H2(ads) → 2 H(ads) on the Mo(321) surface with a preadsorbed PhEt coverage of 1.8 nm⁻² (1.67 nm² cell, PhEt: ethylbenzene) was studied in harmonic transition-state theory on rev-vdW-DF2 (remark: this method missed its lab check on clean surfaces' barriers), where its log10(k_rev/s⁻¹) at 300 °C, per site at unit coverages equals 3.0 and its log10 of the reactive uptake coefficient at 300 °C, excluding site blocking by the layer equals 0.0.